HSE06-D3(BJ)//r²SCAN+rVV10 run on amorphous SiO2 with 4.1 OH per nm², reaction [CH3O3S]* + Hf(NMe2)4 → NMe2* + [CH3O3S]Hf(NMe2)3 (Hf(NMe2)4 = tetrakis(dimethylamido)hafnium) at a full inhibitor layer of methanesulfonic acid (bound by MeSO3H + OH* → CH3SO3* + H2O; 3.4 per nm²), less one molecule per cell,, 1.45 nm² cell (remark: not checked against measurements; one patch of a glass that a learned potential made; the separated products may be too high; the slab has a lower form) finished: reaction energy between isolated reactants and isolated products = -0.64 eV
r²SCAN molecular dynamics run on bare Cu(110), recoil ejection of Cu from the surface, kick along the outward normal to the Cu atom, which has 11 Cu-Cu bonds to the surface and lies 1.14 Å below the highest atom, 0.72 nm² cell at 0 K, one trajectory after a recoil of 5.978 eV finished: maximum restoring force F_max on Cu = 1.75 eV/Å, copper height increase Δh at peak force = 2.91 Å, emission angle with respect to the normal at the moment the copper escapes the surface = 1 °, E_kin,∥(Cu) on clearing the surface = 0.00 eV, substrate kinetic energy as the copper atom escapes from the surface = 0.42 eV, displacement of the most displaced slab atom as the copper atom clears the surface = 0.22 Å
r²SCAN+rVV10 run on pseudomorphic Zn/Ag(111), film thickness of 2 monolayers finished: work function (WF) = 4.57 eV, d_min between first-ML atoms and substrate Ag = 2.72 Å, QTAIM (Bader) charge per atom of the first layer = 0.11 e, absolute Hirshfeld spin moment per atom of the top layer = 0.00 μB
transition-state theory on r²SCAN+rVV10 with RPBE's prefactor run on single Ru adatom on fcc Co(100) (remark: this method missed its lab check on barriers; the prefactor is assumed, and may be tenfold off) finished: exchange frequency per pathway with a surface atom at 25 °C = 4.1e-17 s⁻¹, exchange frequency per pathway with a surface atom at 100 °C = 2.5e-11 s⁻¹, exchange frequency per pathway with a surface atom at 250 °C = 0.00010 s⁻¹, exchange frequency per pathway with a surface atom at 400 °C = 0.46 s⁻¹
rev-vdW-DF2 run on adsorbate-free monoclinic HfO2(-111) surface, ordered monolayer of the thiol C11H24S (R-SH → RS* + H*, R = undecyl, H* on a surface anion), molecular coverage 2.29 nm⁻², 1 per periodic cell (remark: this kind of calculation missed its lab check) finished: monolayer height, measured from the uncoated surface's highest atom to the molecules' highest atom with H omitted = 7.1 Å
harmonic transition-state theory on optB88-vdW//rev-vdW-DF2 run on dissociation of adsorbed N₂H₄ into 2 adsorbed NH₂ on Mo(110) at an O precoverage of 10.7 nm⁻², surface cell area 1.12 nm² (remark: the same calculation in rev-vdW-DF2 missed its lab check on clean surfaces' barriers; the layer has a lower arrangement that the search missed; any barrier to entering the layer is left out) finished: log10 γ (reaction probability per gas-phase collision with the surface, no blocking by the layer, 300 °C) = 0.0
LAK on r²SCAN geometries run on underdense amorphous InGaZnO4 of density 5.24 g/cm³, O atom (bonded to 1 In, 1 Ga and 1 Zn; 2.56 Å from the defect) at an O vacancy holding one H (charge -1; as H on metal; the missing O was bonded to 1 In, 2 Ga and 1 Zn; nearest metals Zn at 1.6 Å, In at 2.0 Å, Ga at 2.3 Å, In at 3.2 Å and Ga at 3.4 Å) (remark: such values missed their lab check; a learned potential made the glass; it may ionize in a larger cell; metals trap two of the electrons, and in HSE06 such forms are almost never as stable as charge +1; the sign means little, as η is near 1) finished: electric quadrupole coupling constant C_Q of the O-17 nucleus = -4.58 MHz
HSE06 on r²SCAN geometries run on amorphous In-Ga-Zn-O (In:Ga:Zn = 2:1:2), O atom (bonded to 1 In, 1 Ga and 1 Zn at 1.91 to 2.07 Å), quenched structure 1, no defects (remark: such values missed their lab check; a learned potential made the glass) finished: electric quadrupole coupling constant C_Q of the O-17 nucleus = 5.70 MHz
r²SCAN+rVV10 run on clean Si(111)-2×2 with adatoms, band of the symmetric Ge-H stretch of GeH3 bonded to Si (one mode per cell) at the reacting site after the step GeH4(g) → GeH3* + H* (at an adatom and the nearest rest atom (bare Si and bare Si)), 1.5 nm² cell (remark: not checked against measurements; this method's intensities are noisy on Si and Ge, and weak ones by twofold or more; the product may have lower forms) finished: infrared band strength per cell for out-of-plane polarisation = 72 km/mol
B2GP-PLYP-D3(BJ)//ωB97X-D3(BJ) run on gas-phase dissociative electron attachment e⁻ + SiH(OEt)3 → Si(OEt)3 + H⁻ (remark: not checked against measurements) finished: E_th (thermochemical, 0 K) = 3.54 eV
HSE06 on r²SCAN geometries run on amorphous In-Ga-Zn oxide (In:Ga:Zn = 1:1:2), O atom (bonded to 1 In, 2 Ga and 1 Zn at 1.88 to 2.32 Å), defect-free, quenched sample 1 (remark: such values missed their lab check; a learned potential made the glass) finished: electric quadrupole coupling constant C_Q of the O-17 nucleus = -2.65 MHz
HISS run on near-interfacial V_O in an amorphous ZrO2/Al2O3 bilayer, both layers amorphous, 0.1 Å into the amorphous Al2O3 from interface 1, total charge 0, reaction: the O vacancy + H2 → 2 H on its cations (remark: one path at one site in one model; the start was held apart, and is no minimum; the H2 is bound to the site; a doubtful saddle; no saddle lies above both ends; not checked against measurements) finished: forward energy barrier = 0.00 eV
r²SCAN+rVV10 on rev-vdW-DF2 geometries run on bare wurtzite ZnO(10-10), ordered monolayer of the thiol C4H10S (R-SH → RS* + H*, R = butyl, H* on a surface anion) (remark: this kind of calculation missed its lab check) finished: coverage Γ of lowest E per molecule (tested at 2.98, 3.98 and 4.47) = 2.98 molecules/nm²
PBEsol run on (Be, Ge)-codoped w-AlN with Be on 8.33% and Ge on 8.33% of cation sites, single-domain, fully relaxed Al40Be4Ge4N48 supercell, one special quasi-random structure (remark: the same calculation in r2SCAN+rVV10 missed its lab check) finished: piezoelectric strain coefficient d33 = 5.7 pm/V, piezoelectric strain coefficient d31 = -2.3 pm/V, piezoelectric strain coefficient d15 = -2.8 pm/V, thin-film piezoelectric coefficient d33,f along c, substrate-clamped = 4.28 pm/V
ωB97X-D3(BJ) run on first-order saddle point on the gas-phase protolysis pathway from Al(CH3)3 + HCl to Al(CH3)2Cl + CH4, S = 0 pathway finished: d(H–C) of the forming bond = 1.68 Å, Mayer bond order between the bond-forming H and C atoms = 0.18
r²SCAN+rVV10 run on bare Ir(111) surface, Cl atom (in Cl3MoO; bonded to Mo, and to Ir of the surface; Cl-Mo 2.51 Å, Cl-surface Ir 2.40 Å) of reacted MoOCl4 (split into Cl3MoO (on Ir) and Cl (on Ir)), adsorption density 0.98 nm⁻² (remark: other products may be lower) finished: vertical offset Δz from the highest non-H atom of the pre-adsorption surface = 2.4 Å
PBE0-D3(BJ)//ωB97X-D3(BJ) run on ligand redistribution Rh(CH2CHCH2)3(g) + SiCl4(g) → Rh(CH2CHCH2)2Cl(g) + SiCl3CH2CHCH2(g) (remark: not checked against measurements) finished: enthalpy change from reactants to products at 298 K = 24.5 kJ mol⁻¹
PBEsol run on Ru [P63/mmc, No. 194], O adatom on the (0001) surface, O adsorbed in an hcp hollow at the A-type step (close-packed, square microfacet), coordinated to 2 edge Ru and 1 terrace Ru, 1 O per 8.1 Å of step length, unreconstructed stepped (01-19) surface, terraces averaging 10.5 Å in width between alternating A- and B-type steps (remark: converged only to about 0.04 eV) finished: work-function shift Δφ with respect to the clean surface = 0.06 eV
RPBE ΔSCF on r²SCAN+rVV10 geometries run on pristine RuAl(110), F atom (bonded to Si; one of 2 alike) of intact adsorbed SiF2, adsorption density 1.00 nm⁻² (remark: not checked against measurements) finished: ΔBE(F 1s) vs. F bonded to Si in SiF2(g) (adsorbate-free surface work function Φ added) = -3.57 eV
HSE06 run on monoclinic ZrO2 of space group P21/c doped with Al (6.25% of cation sites) and Si (3.12% of cation sites), compensated by vacancies on 1.56% of O sites, stress-free, Zr29Al2SiO63 SQS supercell, one configuration (remark: not checked against measurements) finished: theoretical bandgap (counting any defect levels) = 5.47 eV
PBE0-D3(BJ)//ωB97X-D3(BJ) run on electron-induced dipolar dissociation of gaseous Sb(SH)2 into Sb(SH)⁺ and SH⁻ (remark: not checked against measurements) finished: E_th (thermochemical, 0 K) = 8.20 eV
optB88-vdW//rev-vdW-DF2 run on reaction ZrCl4* + Si* → ZrCl3* + SiCl* on Si-terminated ZrSi2(021) (axes c < a < b) (remark: the same calculation in rev-vdW-DF2 missed its lab check) finished: transition-state energy relative to the separately adsorbed reactants = 0.70 eV
HSE06+rVV10 on r²SCAN+rVV10 geometries run on one Mg atom on free-standing monolayer 1T-ZrS2 with two S vacancies, one in each face and as close as they can be (remark: not checked against measurements; the empty opening is metastable) finished: penetration barrier through the sheet from the landing site = 1.37 eV
harmonic transition-state theory on RPBE//rev-vdW-DF2 run on dissociation of adsorbed CH3C(C)CH3 into CH3C(C)CH2* and H* on Al-terminated Al3Ti(110) finished: log10(k_1/s⁻¹), forward step, T = 200 °C = 1.9, log10(k_1/s⁻¹), forward step, T = 300 °C = 3.9, log10(k_1/s⁻¹), forward step, T = 400 °C = 5.3, log10(k_rev/s⁻¹) at 300 °C, per site at unit coverages = 8.0